Calculated properties

With PET-OMat-S (machine-learned potential), we obtain for SnMn₂F₆ [P-31m] an elastic modulus C44 of 28.80 GPa, a Poisson's ratio from the Hill-averaged bulk and shear moduli of 0.343, a polycrystalline longitudinal elastic wave velocity v_l of 4.700 km/s, a polycrystalline shear wave velocity of 2.301 km/s and a Debye temperature from elastic constants of 307.3 K.
Calculations on a Ga substitutional on As (Ga_As) (next to 6 Nb) in NbTaCAs [P-6m2] (1 in 8) with r2SCAN yield a substitution energy E_sub of 0.74 eV.